First-principles data

r2SCAN meta-GGA run on hexagonal Ca3Mg3In2 [P-62m] finished: real part of the dielectric constant at a wavelength of 633 nm = -14, dielectric loss factor ε″ at 633 nm wavelength = 9.3